Computed values

the product complex of the gas-phase ligand exchange IrF6 + AlH(CH3)2 → IrHF5 + Al(CH3)2F, quartet
functional: ωB97X-D3(BJ)
interatomic distance R(Ir-F) for the bond cleaved during the reaction: 3.97 Å
iridium-fluorine bond order from Mayer analysis for the bond that the reaction breaks: 0.00
interatomic distance R(Al-H) for the bond cleaved during the reaction: 4.32 Å
aluminum-hydrogen bond order from Mayer analysis for the bond that the reaction breaks: 0.00
Ir–H separation for the bond created by the reaction: 1.54 Å
Mayer bond order (MBO) of the Ir–H bond created during the reaction: 0.94

C-doped SiGe (F-43m, 8.7×10²⁰ cm⁻³, 3.7% of Si sites substituted), ordered-alloy model without spin-orbit coupling, periodic arrangement of neutral dopant atoms, undoped bulk r2SCAN cell dimensions
functional: r2SCAN
remark: the same calculation in HSE06 missed its lab check; other states lie between the host-like edges
calculated energy gap change due to doping, between the band edges of host character: -0.021 eV

R3m InGaZnO₄ with Nb substituted for 6.25% of the Zn atoms (7.7×10²⁰ cm⁻³), Ga and Zn on separate crystal planes, periodically arranged neutral dopants, cell fixed to the undoped r2SCAN one, spin-orbit interaction omitted
functional: LAK on r2SCAN geometries
remark: the same calculation in HSE06 missed its lab check; dopant states pin the Fermi level, so the carrier count is an estimate
EF − E_VBM: 3.191 eV
doping-induced increase in optical bandgap: 1.224 eV
m*e,opt: 0.442 mₑ
ħω_p: 1.82 eV

the gas-phase reaction AlH(CH3)F → Al(CH2)F + H2
functional: optB88-vdW//PBE0-D3(BJ)
remark: the same calculation in ωB97M-V missed its lab check on main-group barriers
activation enthalpy at 298 K (one step): 285.5 kJ/mol

gallium(III) arsenide in F4̄3m, no. 216, under [100] uniaxial compressive stress
functional: r2SCAN
σ_true (compression positive) at compressive strain ε = 12%: 7.93 GPa
σ_true (compression positive) at compressive strain ε = 14%: 8.67 GPa
σ_true (compression positive) at compressive strain ε = 16%: 9.24 GPa
σ_true (compression positive) at compressive strain ε = 18%: 9.49 GPa
σ_true (compression positive) at compressive strain ε = 20%: 9.64 GPa
σ_true (compression positive) at compressive strain ε = 22%: 9.54 GPa

zincblende aluminum arsenide in F4̄3m, no. 216, F at the As position, 1×10²⁰ cm⁻³ defects in the +2 charge state, F displaced from the lattice site on relaxation, without phonon–carrier scattering
functional: r2SCAN + T-matrix and Boltzmann transport
remark: this method missed its lab check on dopants that give free carriers
phonon thermal conductivity at 300 K with the defect's mass mismatch but unchanged force constants: 60.9 W/mK

the third transition state in the aqueous cleavage of the Si-O bond of Si(CH3)(OH)2-OH (a cluster model of a low-k organosilicate) by HF, 3 further explicit waters, etchant at 1 mol/L, associative path; at this point: Si-O breaks
functional: ωB97M-V/SMD//B3LYP-D4
Wiberg bond order (WBO) of the silicon–oxygen bond to the leaving group: 0.21
IAO charge on the central Si atom: 1.86 e
IAO atomic charge on the departing O atom: -0.77 e

Ga-doped 4H-SiC (P6₃mc, 1.0×10²¹ cm⁻³, 2.08% of Si sites substituted), neutral dopant in a periodic supercell, hexagonal site with 4 C neighbors, undoped r2SCAN lattice parameters, 3m site symmetry, without SOC
functional: LAK on r2SCAN geometries
remark: the same calculation in HSE06 missed its lab check; another form is close in energy, and other methods may prefer it
optical effective mass of holes m*_opt: 1.21 mₑ
ħω_p: 1.07 eV

glassy InGaZnO₄, O atom (bonded to 1 In, 1 Ga and 1 Zn; 3.97 Å from the defect) at an O vacancy holding one H (charge +1; as H on metal; the missing O was bonded to 2 In, 1 Ga and 1 Zn; nearest metals In at 2.0 Å, Zn at 2.1 Å, Ga at 2.2 Å, In at 2.8 Å and Zn at 3.2 Å)
functional: r2SCAN
remark: not checked against measurements; a learned potential made the glass; without the cell's charged background, about 0.2 eV higher per unit of positive charge; with the core hole its sign may differ
initial-state O 1s core-level binding energy shift relative to the O average in the defect-free film: -0.58 eV
initial-state contribution to the O 1s binding energy shift, referenced to the same atom with no defect present: 0.00 eV

gas-phase reaction between GeCl₂ and CH₃ yielding GeCl and CH₃Cl by abstraction
functional: r2SCAN-D4//ωB97X-D3(BJ)
enthalpy of reaction at 298 K: 73.8 kJ/mol

monoclinic hafnia, Fe interstitial defect, charge -1, spin 1/2, about C1 symmetry, nucleus: Hf with 7 O at 2.10 to 2.26 Å and 1 Fe at 2.70 Å, 2.7 Å from the atom with the most spin
functional: DD-PBE0 on HSE06 geometries
remark: hardly checked against measurements for such a metal; the orbital term is left out, and may be large; the isotropic part lacks core polarization
¹⁷⁷Hf isotropic hyperfine parameter a_iso: -5.47 MHz
¹⁷⁷Hf dipolar HFC A_dip (A∥ = A_iso + 2A_dip): -3.62 MHz

initially clean TiN(100) after adsorption of 2.8 H atoms per nm², reaction H(g) → H(surface), simulation cell with a 0.71 nm² cross-section parallel to the surface
functional: r2SCAN+rVV10
remark: not checked against measurements
mean energy change of the reaction on going from zero to this coverage: -2.17 eV

adsorbed CH₃C(O)CHCCH₂ on Si-terminated NiSi₂(111)
functional: optB88-vdW//rev-vdW-DF2
remark: the same calculation in rev-vdW-DF2 missed its lab check
adsorption energy (negative values indicate binding): -2.82 eV
formation energy taking CH₄(g), H₂O(g) and H₂(g) as reference states: 4.32 eV

acid–base equilibrium [Cr(H₂O)₆]³⁺ ⇌ H⁺ + [Cr(OH)(H₂O)₅]²⁺ in aqueous medium
functional: ωB97M-V/SMD//B3LYP-D4 with no outer waters and a literature proton hydration energy
remark: this method missed its lab check; the method's mean absolute error on like measurements is 4.1 log units
acid dissociation constant (pKa) at 25 °C: -5.8
standard molar Gibbs energy of reaction at 25 °C: -32.9 kJ/mol

bare Ir(111), surface Ir atom (bonded to 9 Ir, and to Hf of the adsorbate; level with the adsorbate-free surface's top heavy atom) beside intact adsorbed HfI4, coverage 0.98 per nm²
functional: r2SCAN+rVV10
remark: partly dissociated, with a bond stretched by over 18%; at best metastable, as a reacted form is lower
minimum bond distance r_min(Ir–Ir): 2.65 Å
largest bonded Ir–Ir distance: 2.77 Å
Ir–Hf bond length to the adsorbate: 2.45 Å

SiHMe3 adsorbed on α-cristobalite SiO2(101) with 4.9 Si-CH3 per nm², coverage 0.61 per nm², intact
functional: rev-vdW-DF2//r2SCAN+rVV10
remark: not checked against measurements
E_ads (negative for stable adsorption): -0.28 eV

amorphous Al₂O₃ with 7.2 OH/nm², reaction O-H* + MoCl5 → O-MoCl4* + HCl at a full inhibitor layer of acetylacetone (enol) (bound by Hacac + OH* → C5H7O2* + H2O; 3.6 per nm²), less one molecule per cell,, cell footprint 1.11 nm²
functional: rev-vdW-DF2//r2SCAN+rVV10
remark: not checked against measurements; one patch of a glass that a learned potential made; the slab has a lower form; the top may be a constrained point on the way into the layer
ΔETS (vs. separated reactants): -0.15 eV
inhibitor-induced shift in transition-state energy (inhibited minus uninhibited surface, each at its best site): 0.86 eV

pseudomorphic W on bare TaC(100), 3 monolayers
functional: r2SCAN+rVV10
surface work function: 4.28 eV
shortest distance between the first layer and substrate C atoms: 2.07 Å
net Bader charge per atom of the first layer: 0.17 e
surface-layer spin moment per atom, magnitude, from Hirshfeld analysis: 0.79 μB
first moment of the top layer's d-projected DOS relative to EF: 0.03 eV

Si DB (back bonds: 2 Si, 1 O) + Cl near the HfO₂/Si(001) interface, 0.5 Å below the upper HfO₂/Si(001) interface (interface 1), in the Si
functional: HSE06
remark: one site in one model; shallow levels aren't counted; a lower structure may be missing; the passivant also bonds to other atoms
q for all EF within the Si band gap: 0.00 e

otherwise H-covered diamond(111), reaction CH3* → CH2* + H* (decomposition of an adsorbed fragment; the group's H moves to a surface C atom that is two bonds from its site) at two neighbouring top atoms (C-CH3 and bare C), calculated in a cell of 0.88 square nanometers
functional: r2SCAN+rVV10
TS bond length of the new H-C bond: 1.42 Å
TS bond length of the scissile C-H bond: 1.49 Å
lower bound on the magnitude of the unstable-mode frequency at the transition state: 1971 1/cm

2D Ga₂Se₃ monolayer of the α-In₂Se₃ structure type, relaxed from a polar start, fourfold metal below and sixfold above
functional: r2SCAN
remark: not checked against measurements
VB edge position relative to E_vac on the upper side: -6.371 eV
CBM energy referenced to the top-surface vacuum level: -4.932 eV

N₂_ad → 2 N_ad on Rh(111) with a preadsorbed Cl layer of 7.0 atoms nm⁻², 1.01 nm² of surface per periodic cell
functional: RPBE//rev-vdW-DF2
remark: the layer rearranges into a higher form than its reference, and a lower one may exist
reaction barrier measured from the adsorbed reactant: 4.02 eV
reverse barrier height, Eb,rev, from products at infinite separation on the surface: 2.07 eV
energy of the activated complex relative to the reactant in the gas phase: 4.07 eV

amorphous In-Zn-O with In:Zn = 1:3, In atom (bonded to 6 O; 3.86 Å from the defect) at interstitial H (charge -1; as H on metal; nearest metals Zn at 1.7 Å, Zn at 1.7 Å, Zn at 2.6 Å, In at 3.0 Å and Zn at 3.1 Å)
functional: r2SCAN
remark: such values missed their lab check, which had only other elements; a learned potential made the glass; usually not the lowest form at this charge; includes a lasting rearrangement of the glass
¹¹⁵In nuclear quadrupole coupling constant (C_Q): 251 MHz
electric-field-gradient (EFG) asymmetry η: 0.26

Pd₂Al₃ in P3̄m1, no. 164, Pd randomly substituted for Al, c = 6.0/100 per lattice site, or 10% relative to Al sites only, static ions, directional average
functional: LDA + Kubo-Greenwood on PBEsol geometries
remark: not checked against measurements
ρ_res: 42.5 μΩ cm
ratio of residual resistivity ρ0 to defect content: 7.1 μΩ cm per % of sites